DFT results

Q: What does HSE06@PBE give for the zinc-blende SiGe (110) surface [F-43m, No. 216] (9.9 Å slab, dangling bonds saturated with H)?
A: The IP is 4.85 eV.